Relaxed structures from a DFT study of Sn on Ga's site at the Ga core of the 30° Shockley partial in GaAs (F-43m)

They can include metastable forms and reference structures, such as a clean host or a free molecule. Learned potentials proposed many of the starting structures, and made any amorphous part.

The defect in the dipole's cell (As288Ga287Sn, charge +1), relaxed in r2SCAN:
576
Lattice="21.4436 -19.6645 0.9696 20.3312 19.6645 -0.8532 0 0 16.0337" pbc="T T T"
As 12.495 9.404 -0.361
Ga 28.72 10.227 -0.288
As 17.195 6.132 -0.185
As 24.148 6.124 -0.154
Ga 19.515 6.941 -0.153
Ga 26.451 6.94 -0.209
As 19.488 9.394 -0.165
As 26.424 9.39 -0.211
Ga 14.83 10.21 -0.234
Ga 21.804 10.207 -0.159
As 14.857 12.672 -0.207
Ga 24.115 13.478 -0.151
Ga 17.26 3.681 -0.119
Ga 24.211 3.673 -0.102
As 21.806 12.662 -0.123
Ga 17.19 13.483 -0.133
As 24.139 15.932 -0.076
Ga 22.021 0.4 0.043
As 17.256 15.941 -0.048
Ga 19.587 16.778 -0.02
As 12.97 -0.457 0.141
Ga 15.214 0.413 0.052
Ga 26.855 -2.864 0.231
Ga 12.988 -2.917 0.287
As 31.639 -3.595 0.392
Ga 10.73 -6.304 0.469
Ga 31.624 -6.084 0.495
As 10.758 -3.896 0.476
As 8.392 -7.005 0.595
Ga 6.101 -2.9 0.719
Ga 34.004 -2.872 0.851
As 6.142 -0.426 0.859
Ga 3.905 0.444 0.966
As 41.23 -0.423 1.099
Ga 38.945 0.418 1.159
As 4.222 2.885 1.203
As 34.296 -0.422 1.257
Ga 6.583 3.686 1.267
As 6.638 6.143 1.369
Ga 34.532 3.773 1.493
As 34.536 6.208 1.531
Ga 8.983 6.926 1.557
Ga 11.329 10.245 1.618
As 11.428 2.808 1.682
As 32.187 3.129 1.655
As 13.689 6.129 1.72
Ga 29.901 7.003 1.67
As 29.89 9.44 1.693
As 9.584 -0.622 1.764
Ga 13.743 3.673 1.797
Ga 27.665 3.688 1.845
As 27.618 6.14 1.789
Ga 16.017 6.943 1.804
As 16.002 9.4 1.784
As 22.96 9.39 1.841
Ga 18.326 10.211 1.837
Ga 25.268 10.203 1.803
As 25.263 12.654 1.834
As 29.914 -0.474 1.935
As 18.431 2.856 1.909
As 25.376 2.857 1.908
Ga 20.742 3.672 1.918
As 20.678 6.123 1.86
Ga 22.989 6.938 1.851
As 18.341 12.668 1.873
Ga 20.661 13.486 1.892
As 23.214 -0.421 2.046
Ga 25.51 0.406 2.005
As 20.712 15.942 1.976
Ga 23.028 16.775 1.957
As 16.277 -0.416 2.113
Ga 11.767 0.395 2.075
Ga 18.573 0.408 2.068
As 18.734 -16.785 2.205
Ga 21.049 -15.955 2.174
As 21.109 -13.501 2.249
As 21.042 -3.685 2.19
Ga 16.409 -2.868 2.216
Ga 23.353 -2.872 2.192
Ga 16.511 -12.657 2.308
Ga 23.429 -12.685 2.26
As 16.506 -10.211 2.333
As 23.449 -10.229 2.289
Ga 18.816 -9.401 2.289
Ga 25.774 -9.421 2.332
As 18.791 -6.95 2.273
As 25.762 -6.964 2.306
Ga 21.102 -6.138 2.257
As 14.117 -3.704 2.306
As 28.036 -3.697 2.286
Ga 30.364 -2.883 2.332
Ga 14.156 -6.156 2.351
Ga 28.087 -6.154 2.379
Ga 9.557 -3.01 2.407
Sn 32.183 0.645 2.396
As 30.449 -10.262 2.484
Ga 11.876 -9.437 2.465
As 11.862 -6.996 2.494
As 32.795 -6.941 2.536
Ga 7.233 -6.199 2.614
As 7.251 -3.756 2.669
Ga 7.496 0.414 2.745
Ga 35.139 -6.166 2.759
As 35.196 -3.705 2.848
Ga 37.555 -2.899 2.937
As 2.837 -0.425 2.975
Ga 0.555 0.422 3.035
As 37.817 -0.444 3.155
Ga 35.555 0.379 3.273
As 7.797 2.827 3.259
As 35.622 2.864 3.458
Ga 10.171 3.585 3.608
As 10.164 6.07 3.594
Ga 33.384 6.997 3.561
As 12.495 9.402 3.65
Ga 31.055 3.877 3.713
As 31.047 6.283 3.685
Ga 12.493 6.927 3.699
Ga 28.733 10.228 3.718
As 14.927 2.853 3.844
As 28.83 2.865 3.838
As 17.189 6.124 3.825
Ga 26.458 6.952 3.8
As 19.49 9.393 3.843
As 26.43 9.401 3.796
Ga 14.828 10.213 3.776
Ga 21.806 10.21 3.849
As 14.85 12.676 3.808
As 21.914 2.853 3.932
Ga 17.252 3.671 3.893
Ga 24.213 3.674 3.907
As 24.156 6.126 3.853
Ga 19.51 6.938 3.857
As 21.817 12.667 3.883
Ga 17.183 13.483 3.881
Ga 24.131 13.487 3.856
As 24.183 15.946 3.929
Ga 22.056 0.404 4.041
Ga 28.877 0.39 3.995
As 17.239 15.94 3.975
Ga 19.568 16.774 3.995
As 19.764 -0.418 4.062
As 26.606 -0.429 4.061
Ga 15.056 0.409 4.086
As 22.187 -16.782 4.172
Ga 17.593 -15.956 4.229
Ga 24.517 -15.952 4.184
As 17.577 -3.69 4.217
As 24.526 -3.695 4.221
Ga 19.878 -2.869 4.185
As 12.733 -0.436 4.197
As 17.643 -13.5 4.297
As 24.586 -13.498 4.268
Ga 19.956 -12.68 4.263
Ga 26.918 -12.687 4.332
As 19.967 -10.225 4.291
Ga 15.352 -9.408 4.35
Ga 22.284 -9.411 4.289
As 15.328 -6.961 4.34
As 22.265 -6.957 4.271
Ga 17.632 -6.141 4.279
Ga 24.584 -6.149 4.296
Ga 12.941 -2.884 4.299
Ga 26.842 -2.875 4.258
As 13.051 -10.236 4.436
As 26.95 -10.226 4.351
As 29.296 -6.94 4.411
As 31.658 -3.596 4.41
Ga 29.285 -9.415 4.461
Ga 10.671 -6.14 4.486
Ga 31.629 -6.086 4.504
As 10.637 -3.662 4.499
As 8.383 -6.99 4.603
Ga 6.17 -2.901 4.721
As 6.418 -0.438 4.816
Ga 34.039 -2.865 4.856
Ga 4.093 0.417 4.938
As 41.165 -0.426 5.131
Ga 32.257 0.652 5.083
Ga 38.885 0.419 5.211
As 4.251 2.873 5.202
As 34.394 -0.44 5.285
Ga 6.599 3.676 5.26
As 6.648 6.137 5.365
Ga 34.528 3.764 5.489
As 34.538 6.2 5.544
As 32.23 3.011 5.65
Ga 8.988 6.926 5.558
Ga 11.329 10.248 5.626
As 11.386 2.785 5.713
As 13.677 6.112 5.734
Ga 29.894 7.019 5.717
As 29.887 9.451 5.715
Ga 13.723 3.649 5.814
Ga 27.659 3.689 5.833
As 27.613 6.142 5.797
Ga 16.009 6.933 5.813
As 15.998 9.392 5.79
As 22.959 9.387 5.849
Ga 18.325 10.205 5.844
Ga 25.267 10.199 5.813
As 25.257 12.648 5.848
As 18.437 2.856 5.914
As 25.368 2.856 5.918
Ga 20.746 3.671 5.926
As 20.68 6.123 5.867
Ga 22.99 6.936 5.857
As 18.345 12.662 5.879
Ga 20.664 13.485 5.896
As 30.203 -0.374 5.957
Ga 18.592 0.408 6.04
As 20.72 15.941 5.974
Ga 23.036 16.781 5.951
As 16.302 -0.421 6.059
As 23.184 -0.425 6.076
Ga 25.467 0.404 6.053
As 18.721 -16.784 6.221
Ga 21.039 -15.952 6.186
As 21.037 -3.688 6.205
Ga 16.411 -2.873 6.209
Ga 23.347 -2.875 6.206
As 21.105 -13.498 6.26
Ga 16.511 -12.661 6.318
Ga 23.425 -12.676 6.271
As 16.505 -10.214 6.347
As 23.451 -10.221 6.297
Ga 18.815 -9.403 6.301
Ga 25.778 -9.41 6.343
As 18.787 -6.952 6.287
As 25.774 -6.951 6.315
Ga 14.161 -6.16 6.345
Ga 21.099 -6.14 6.269
As 14.119 -3.709 6.284
As 28.069 -3.666 6.293
Ga 30.398 -2.814 6.334
Ga 11.626 0.384 6.271
Ga 11.876 -9.44 6.441
As 11.865 -7.001 6.435
Ga 28.102 -6.13 6.387
As 30.451 -10.262 6.491
As 32.791 -6.939 6.549
Ga 7.227 -6.212 6.633
Ga 9.524 -3.008 6.624
As 7.226 -3.773 6.715
Ga 35.132 -6.155 6.776
As 35.179 -3.693 6.88
As 2.877 -0.417 6.914
Ga 7.352 0.435 6.946
Ga 37.532 -2.882 6.958
Ga 0.59 0.422 6.994
As 37.717 -0.421 7.203
As 9.517 -0.615 7.254
Ga 35.432 0.448 7.349
As 7.76 2.853 7.288
As 35.608 2.905 7.482
Ga 10.149 3.603 7.631
As 10.156 6.081 7.605
Ga 33.372 7.002 7.569
Ga 31.071 3.747 7.694
As 31.067 6.193 7.679
Ga 12.489 6.931 7.708
As 12.495 9.405 7.657
Ga 28.719 10.23 7.731
As 28.807 2.889 7.84
As 17.195 6.131 7.832
Ga 26.451 6.94 7.811
As 26.424 9.39 7.806
Ga 14.83 10.211 7.783
As 14.857 12.673 7.81
Ga 28.979 0.447 7.932
As 14.948 2.851 7.851
As 21.91 2.851 7.944
Ga 17.26 3.681 7.897
Ga 24.211 3.673 7.919
As 24.148 6.123 7.863
Ga 19.515 6.941 7.864
As 19.489 9.394 7.852
Ga 21.804 10.207 7.858
As 21.806 12.661 7.894
Ga 17.189 13.485 7.884
Ga 24.115 13.478 7.866
As 24.139 15.932 7.941
As 26.689 -0.413 8.034
As 17.255 15.941 7.97
Ga 19.586 16.778 7.996
As 19.72 -0.417 8.081
Ga 15.214 0.413 8.069
Ga 22.019 0.4 8.063
As 22.196 -16.782 8.171
Ga 17.588 -15.952 8.247
Ga 24.525 -15.954 8.182
As 17.56 -3.685 8.227
As 24.538 -3.687 8.227
Ga 19.864 -2.867 8.195
As 12.97 -0.457 8.157
As 17.642 -13.497 8.309
As 24.59 -13.499 8.268
Ga 19.954 -12.679 8.274
Ga 26.924 -12.697 8.334
As 19.97 -10.224 8.3
Ga 22.287 -9.408 8.299
As 22.271 -6.954 8.279
Ga 17.619 -6.138 8.289
Ga 24.591 -6.142 8.303
Ga 12.988 -2.917 8.303
Ga 26.855 -2.862 8.258
As 13.029 -10.216 8.445
As 26.952 -10.232 8.358
Ga 15.339 -9.408 8.359
As 15.312 -6.957 8.351
As 29.294 -6.94 8.42
As 31.645 -3.592 8.419
Ga 29.284 -9.416 8.468
Ga 10.729 -6.304 8.486
Ga 31.622 -6.077 8.514
As 10.758 -3.895 8.492
As 8.391 -7.003 8.612
Ga 6.101 -2.9 8.736
Ga 34.003 -2.81 8.877
As 6.143 -0.426 8.876
Ga 3.907 0.444 8.983
As 41.229 -0.423 9.115
Ga 38.943 0.414 9.179
As 4.222 2.886 9.22
As 34.163 -0.366 9.293
Ga 6.584 3.687 9.284
As 6.638 6.144 9.386
Ga 34.491 3.756 9.521
As 34.529 6.195 9.551
Ga 8.983 6.927 9.574
Ga 11.329 10.249 9.634
As 11.428 2.808 9.699
As 32.193 2.999 9.691
As 13.69 6.129 9.737
Ga 29.902 7.004 9.691
As 29.89 9.441 9.71
As 9.584 -0.622 9.78
Ga 13.743 3.673 9.813
As 27.618 6.138 9.806
Ga 16.017 6.943 9.821
As 16.002 9.399 9.8
Ga 25.268 10.204 9.819
As 18.431 2.856 9.926
As 25.377 2.856 9.925
Ga 20.741 3.672 9.935
Ga 27.669 3.685 9.868
As 20.678 6.123 9.877
Ga 22.988 6.938 9.868
As 22.96 9.39 9.858
Ga 18.327 10.211 9.854
As 18.341 12.668 9.89
As 25.262 12.654 9.851
Ga 20.661 13.486 9.909
As 30.043 -0.41 9.97
Ga 25.51 0.405 10.027
As 20.712 15.942 9.992
Ga 23.028 16.775 9.974
As 16.276 -0.416 10.129
As 23.214 -0.421 10.064
Ga 11.767 0.395 10.091
Ga 18.572 0.408 10.085
As 18.735 -16.787 10.224
Ga 21.048 -15.955 10.191
As 21.041 -3.686 10.207
Ga 16.409 -2.868 10.233
Ga 23.352 -2.872 10.209
As 21.109 -13.501 10.267
Ga 16.502 -12.664 10.327
Ga 23.43 -12.683 10.277
As 23.451 -10.228 10.305
Ga 18.813 -9.403 10.306
Ga 25.775 -9.416 10.349
As 18.789 -6.952 10.29
As 25.767 -6.959 10.323
Ga 21.101 -6.138 10.274
As 14.116 -3.703 10.323
As 28.049 -3.682 10.303
Ga 30.368 -2.826 10.339
As 16.504 -10.216 10.35
Ga 14.156 -6.156 10.368
Ga 28.091 -6.139 10.396
Ga 9.557 -3.01 10.424
Ga 32.169 0.657 10.384
As 30.45 -10.26 10.501
Ga 11.875 -9.436 10.482
As 11.861 -6.995 10.511
As 32.794 -6.938 10.553
Ga 7.232 -6.198 10.631
As 7.251 -3.755 10.686
Ga 35.136 -6.155 10.772
Ga 7.496 0.414 10.763
As 35.194 -3.695 10.857
Ga 37.55 -2.89 10.952
As 2.838 -0.425 10.991
Ga 0.557 0.422 11.05
As 37.793 -0.436 11.162
Ga 35.512 0.37 11.253
As 7.798 2.827 11.276
As 35.62 2.859 11.471
Ga 10.171 3.585 11.625
As 10.165 6.07 11.611
Ga 33.378 6.998 11.573
Ga 31.078 3.854 11.699
As 31.049 6.267 11.694
Ga 12.493 6.928 11.716
As 12.495 9.403 11.666
Ga 28.733 10.23 11.733
As 17.189 6.125 11.842
Ga 26.458 6.953 11.814
As 26.43 9.402 11.813
Ga 14.828 10.215 11.791
As 14.85 12.678 11.818
As 14.926 2.853 11.861
As 21.913 2.854 11.948
As 28.839 2.864 11.854
Ga 17.252 3.671 11.91
Ga 24.212 3.674 11.922
As 24.155 6.127 11.869
Ga 19.51 6.938 11.874
As 19.489 9.393 11.86
Ga 21.806 10.21 11.866
As 21.817 12.667 11.9
Ga 17.182 13.485 11.897
Ga 24.13 13.488 11.873
As 24.182 15.946 11.946
Ga 28.905 0.384 11.988
As 17.238 15.942 11.987
Ga 19.567 16.774 12.01
As 19.763 -0.418 12.079
As 26.624 -0.423 12.071
Ga 15.056 0.41 12.103
Ga 22.054 0.404 12.056
As 22.188 -16.782 12.188
Ga 17.583 -15.958 12.244
Ga 24.517 -15.951 12.2
As 17.577 -3.69 12.233
As 24.528 -3.693 12.236
Ga 19.877 -2.869 12.201
As 12.732 -0.436 12.214
As 17.642 -13.501 12.313
As 24.586 -13.497 12.285
Ga 19.954 -12.68 12.279
Ga 26.919 -12.686 12.349
As 19.967 -10.225 12.307
Ga 22.284 -9.41 12.306
As 22.266 -6.956 12.287
Ga 17.632 -6.141 12.295
Ga 24.585 -6.147 12.312
Ga 12.941 -2.884 12.316
Ga 26.843 -2.867 12.269
As 26.951 -10.224 12.368
Ga 15.351 -9.408 12.366
As 15.328 -6.961 12.356
As 29.298 -6.936 12.425
As 31.66 -3.586 12.416
As 13.05 -10.235 12.452
Ga 29.285 -9.411 12.477
Ga 10.671 -6.139 12.503
Ga 31.628 -6.073 12.517
As 10.637 -3.661 12.516
As 8.383 -6.989 12.62
Ga 6.17 -2.901 12.738
As 6.418 -0.438 12.834
Ga 34.041 -2.851 12.865
Ga 32.254 0.653 12.868
Ga 4.093 0.417 12.954
As 41.162 -0.425 13.142
Ga 38.88 0.418 13.21
As 4.251 2.873 13.218
As 34.376 -0.432 13.278
Ga 6.599 3.676 13.277
As 6.648 6.137 13.382
Ga 34.513 3.768 13.488
As 32.233 2.978 13.641
As 34.537 6.203 13.555
Ga 8.988 6.926 13.575
Ga 11.328 10.249 13.641
As 11.386 2.785 13.73
Ga 29.896 7.018 13.717
As 29.888 9.451 13.728
Ga 13.723 3.649 13.831
Ga 27.657 3.692 13.831
As 13.677 6.112 13.75
As 27.613 6.145 13.811
Ga 16.009 6.934 13.829
As 15.998 9.393 13.806
Ga 25.267 10.199 13.829
As 18.437 2.857 13.932
As 25.368 2.857 13.932
Ga 20.746 3.672 13.942
As 20.68 6.123 13.884
Ga 22.99 6.936 13.873
As 22.959 9.388 13.866
Ga 18.325 10.206 13.861
As 25.257 12.648 13.866
As 18.344 12.663 13.894
Ga 20.664 13.486 13.912
As 30.243 -0.355 13.953
As 20.719 15.942 13.99
Ga 23.035 16.781 13.967
As 16.302 -0.421 14.076
As 23.185 -0.424 14.089
Ga 18.592 0.408 14.057
Ga 25.468 0.404 14.054
As 18.722 -16.784 14.232
Ga 21.039 -15.952 14.202
As 21.038 -3.688 14.221
Ga 16.411 -2.872 14.226
Ga 23.347 -2.874 14.219
As 21.105 -13.498 14.276
Ga 16.509 -12.659 14.331
Ga 23.425 -12.676 14.287
As 23.452 -10.22 14.313
Ga 18.815 -9.402 14.317
As 18.788 -6.951 14.304
As 25.775 -6.95 14.331
Ga 21.099 -6.139 14.285
As 14.119 -3.708 14.301
As 28.072 -3.664 14.304
Ga 30.393 -2.79 14.329
Ga 11.626 0.384 14.288
As 16.506 -10.213 14.362
Ga 25.778 -9.409 14.359
Ga 14.162 -6.159 14.361
Ga 28.103 -6.127 14.401
As 30.451 -10.262 14.506
Ga 11.876 -9.439 14.455
As 11.865 -7 14.452
As 32.791 -6.937 14.561
Ga 7.227 -6.212 14.65
Ga 9.524 -3.008 14.641
As 7.225 -3.773 14.732
Ga 35.133 -6.162 14.788
As 35.185 -3.7 14.882
As 2.874 -0.417 14.93
Ga 37.535 -2.883 14.972
Ga 0.586 0.423 15.007
Ga 7.352 0.435 14.963
As 37.728 -0.422 15.212
As 9.517 -0.615 15.271
Ga 35.452 0.464 15.293
As 7.759 2.853 15.304
As 35.609 2.913 15.48
Ga 10.149 3.602 15.647
Ga 31.058 3.756 15.638
As 10.155 6.081 15.622
Ga 33.375 7.003 15.576
As 31.066 6.2 15.687
Ga 12.489 6.93 15.724
As 28.801 2.897 15.848
Ga 28.964 0.458 15.875
As 14.948 2.852 15.868
As 26.682 -0.413 16.042
As 21.91 2.851 15.96
As 19.721 -0.416 16.098
As 22.196 -16.782 16.187
Ga 24.525 -15.955 16.198
As 17.561 -3.685 16.244
As 24.537 -3.687 16.242
Ga 19.865 -2.867 16.211
Ga 17.594 -15.95 16.257
As 17.644 -13.495 16.323
As 24.589 -13.5 16.284
Ga 19.956 -12.678 16.289
Ga 26.924 -12.697 16.35
As 19.971 -10.223 16.316
Ga 22.287 -9.408 16.315
As 22.272 -6.954 16.295
Ga 17.62 -6.138 16.306
Ga 24.591 -6.142 16.318
As 26.952 -10.233 16.374
Ga 15.34 -9.407 16.375
As 15.313 -6.957 16.367
As 29.293 -6.942 16.435
As 13.029 -10.215 16.461
Ga 29.285 -9.418 16.484
